DFT results

ilmenite-type ZnTiO3 (R-3) by HSE06 hybrid DFT => computed VBM–CBM gap 4.77 eV; vs expt.: band gap 3.1 eV
Ag2GaBSe4 (I-4) by DD-r2SCANH with spin-orbit coupling => computed VBM–CBM gap 2.04 eV
Ti2CoAl8 (P4/mmm) by r2SCAN meta-GGA => computed VBM–CBM gap 0.00 eV
chalcopyrite BeGeAs2 by an optimally tuned hybrid with spin-orbit coupling => computed VBM–CBM gap 1.25 eV
KEuMo2O8 (P-1) by r2SCAN meta-GGA => computed VBM–CBM gap 0.42 eV
Rb2AgLuF6 (P21/c) by HSE06 hybrid DFT => computed VBM–CBM gap 5.09 eV
NaInCl3 (R3) by HSE06 hybrid DFT => computed VBM–CBM gap 3.44 eV
Pr2B5 (C2/c) by r2SCAN meta-GGA (remark: 4f levels left out) => computed VBM–CBM gap 0.00 eV